DFT results

When the (11-20) surface of rhombohedral Cu3 Se1 Ta1 Te3 in R3m, #160 (terminated by Te over a half-occupied layer of Cu and CuTaTeSe, from the bulk band edges) is calculated with HSE06 hybrid DFT, the CBM depth below vacuum is 3.14 eV.
When Li diffusing interstitially in gallium antimonide (GaSb) (charge state +1) is calculated with RPA+ on HSE06's orbitals, the migration barrier in all three dimensions is 0.40 eV.
We ran r²SCAN+U on the (110) surface of NiGa2O4 in P4122 (ending in half a plane of Ga over NiGaO4, Ga, NiGaO4, Ga, NiGaO4 and Ga) and found that its filled surface-state level above Ev is 0.45 eV and its direction-averaged surface stress (tensile positive) is -0.6 N/m.
When Li on Cd's site in Cd3Te2Se in Cc (site 4a at 0 0.08 0) is calculated with DD-RSH-CAM, the acceptor level (0/-1) above Ev is 0.05 eV and the acceptor level (0/-1) below Ec is 1.82 eV.
We ran r2SCAN meta-GGA on the (110) surface of SrIr4B4 in P42/n (ending in half a plane of Sr over B) and found that its work function Φ is 2.59 eV.
When the (110) surface of CeSb2 in Cmce (ending in CeSb2 over CeSb2) is calculated with r²SCAN+rVV10, the site-projected magnetic moment of the outermost Ce atoms is 1.00 μB.
We ran r2SCAN meta-GGA on the (0001) surface of hexagonal B2 Ir3 Y1 in P6/mmm, #191 (terminated by YB2 over 3 Ir and, on the other side, terminated by 3 Ir over YB2) and found that its averaged surface energy E_surf is 2.38 J m⁻² and its average of the principal surface stresses (mean of both faces, tension positive) is 2.6 N/m.
When an As-on-S substitution in monoclinic hafnium trisulfide (HfS3) in P21/m, #11 (Wyckoff position 2e (0.03, 0.25, 0.83), at the chemical potential limit most favorable to the defect) is calculated with r²SCAN+rVV10 with HSE06 band edges, the formation energy at the VBM for charge state +3 is 0.19 eV, the formation energy at the VBM for charge state +2 is 0.40 eV, the formation energy at the VBM for charge state +1 is 0.87 eV, the formation energy at the VBM for charge state 0 is 1.90 eV and the formation energy at the VBM for charge state -1 is 3.22 eV.
When the (001) surface of triclinic calcium pyrovanadate (Ca2V2O7) in P-1, #2 (terminated by O over O and O, from the bulk band edges) is calculated with HSE06 hybrid DFT, the ionization energy is 9.34 eV.
When rhombohedral F6 Ni1 Sr1 in R-3m, #166 is calculated with r2SCAN meta-GGA, the convex hull distance ΔE_hull is 0.0 meV/atom, the energy of cohesion is 4.21 eV/atom and the density ρ is 4.48 g/cc.
When the (001) surface of Ge3SeS2 in P21/m (ending in Se over Ge, from the bulk band edges) is calculated with HSE06 hybrid DFT, the ionization energy is 5.06 eV.
We ran HSE06 hybrid DFT on V on Mg's site in AgMgGaSe3 in Cm and found that its donor level (+1/0) above Ev is 0.52 eV and its donor level (+1/0) below Ec is 0.78 eV.